Simulation summary

Ga4Al2N5Sb in Cm / PET-OMAD-S (machine-learned potential) (remark: doubtful: it relaxed to a cell whose proportions differ from the given one's by over 8%) / bulk modulus: 135 GPa
Ag7Ge in Fm-3m, -0.5% biaxial strain in the (001) plane / DFT-PBEsol / density of states within about 0.2 eV of the Fermi level: 0.273 states/eV per atom / energy relative to the unstrained cell: 0.180 meV/atom / mean in-plane stress, positive in tension: -0.396 GPa
Sr3Ga2As4 in C2/m, +0.5% uniaxial strain along [010] / DFT-r2SCAN / density of states within about 0.2 eV of the Fermi level: 0.053 states/eV per atom / energy relative to the unstrained cell: 0.086 meV/atom / uniaxial stress, positive in tension: 0.350 GPa
tetragonal CsO2 / DFT-PBEsol (remark: doubtful: the average over energy may be far from the value at the Fermi level itself, and can even change the other way) / density of states within about 0.2 eV of the Fermi level: 2.188 states/eV per atom
LaTaO4 in I41/a, at 20 GPa / DFT-r2SCAN / mean electron effective mass: 1.73 m_e
Rb2TiClBr5 in I4mm, on the lattice of Rb2ZrClBr5 / r²SCAN0 / computed smallest direct gap: 3.792 eV / median energy of the optical transitions: 10.12 eV
La3Hg3Bi4 in I-43d / DFT-r2SCAN / volume: 30.7 Å³/atom
ε-Ti2N in P42/mnm, -1.2% biaxial strain in the (100) plane / PBEsol+DMFT / computed band gap: 0.00 eV
InB5P3Sb3 in P3m1 / WC / density of states within about 0.4 eV of the Fermi level: 0.150 states/eV per atom
TaSn2SSe5 in P3m1, -2.25% biaxial strain in the (0001) plane / r²SCAN+D3(BJ) / strain normal to the (0001) plane: 1.432 %
TiNi2Al in Fm-3m / DFT (LDA) / volume: 12.0 Å³/atom
Co2AgNi in P4/mmm / SOGGA11 (remark: doubtful) / mean Fermi velocity: 2.042 10⁵ m/s
SrVF6 in Fm-3m, on the lattice of SrMoF6 / DFT-r2SCAN (remark: doubtful: the run may have ended in a false, metastable or unconverged electronic or spin state) / computed band gap: 0.00 eV
NaMg2AlSeS3 in Cm, +2% biaxial strain in the (010) plane / DFT-r2SCAN / energy relative to the unstrained cell: 3.465 meV/atom / mean in-plane stress, positive in tension: 1.231 GPa
BaSrTiSe4 in P21/m / vdW-DF3-opt1 (remark: doubtful) / hole mass (harmonic mean over directions): 0.814 m_e
B2 IrAl, +2% uniaxial strain along [110] / DFT (LDA) / density of states within about 0.2 eV of the Fermi level: 0.364 states/eV per atom / mean Fermi velocity: 3.795 10⁵ m/s / energy relative to the unstrained cell: 5.727 meV/atom / uniaxial stress, positive in tension: 6.485 GPa
Ba3BiAs4 in Immm, +0.75% uniaxial strain along [001] / DFT-r2SCAN / volume: 34.0 Å³/atom
K2MnGeF6 in R-3, spins up-up-down / DFT (LDA) / largest spin moment on one atom: 4.082 μB / energy relative to the parallel start: -5.014 meV per Mn atom
Sc4Bi3Se in Pm-3m, Immm order with 50% unlike pairs / DFT-r2SCAN / density of states within about 0.4 eV of the Fermi level: 0.393 states/eV per atom / energy relative to the Cmmm order: 12.89 meV/atom
BaAu2Al2 in C2/m, at 0.5 GPa / MS2 / density of states within about 0.2 eV of the Fermi level: 0.635 states/eV per atom / enthalpy relative to the P4/nmm structure: 51.59 meV/atom
Mo3VSe8 in Imm2 / rev-vdW-DF2 / formation energy: -0.68 eV/atom
TiPdGe in P-6m2 / DFT-r2SCAN / density: 8.184 g/cm³ / mean distance to the nearest neighbour: 2.602 Å / lattice constant a: 4.279 Å / lattice constant c: 2.904 Å / mean distance from the Pd site to its 3 nearest neighbours: 2.471 Å
W6Ru7 in R-3m / PET-OMat-S (machine-learned potential) / shear modulus (Hill average): 58.89 GPa / Young's modulus (Hill average): 165.2 GPa / elastic constant C11: 395.4 GPa / elastic constant C12: 242.1 GPa / elastic constant C13: 201.5 GPa / elastic constant C33: 461.5 GPa
TeI4 in I41/amd / r²SCAN+D3(BJ) / mean electron effective mass: 1.11 m_e
MgInSnP in P4mm / DFT-HSE06 (remark: doubtful: it includes the strain energy of another functional's geometry) / formation energy: -0.08 eV/atom
ordered CuInS1.5Te0.5 in C2, at 4 GPa / DFT-HSE06 / computed smallest direct gap: 1.314 eV
ordered SnSe0.5Te0.5 in Cm, +1% uniaxial strain along [100] / rev-vdW-DF2 / energy relative to the unstrained cell: 0.447 meV/atom / uniaxial stress, positive in tension: 0.499 GPa
Au7Ni2 in P-31m, -1.5% uniaxial strain along [1-100] / EAM (force field) / energy relative to the unstrained cell: 1.196 meV/atom / uniaxial stress, positive in tension: -1.661 GPa
ordered Cd0.4Hg0.2Zn0.4Te in R3m, R3m order with 30% unlike pairs / DFT-r2SCAN / hole mass (harmonic mean over directions): 0.204 m_e / energy relative to the R3m order with 20% unlike pairs: -0.386 meV/atom
Sc4ZrAg5 in P4/mmm / DFT-PBEsol / lowest optical phonon at the zone centre (negative if imaginary): 49.72 cm⁻¹
Sc2Au2Zn3 in C2/m / DFT (LDA) / density of states within about 0.2 eV of the Fermi level: 0.554 states/eV per atom
tungsten bronze K2LaNb5O15, -2.4% biaxial strain in the (001) plane / DFT-HSE06 / computed band gap: 3.29 eV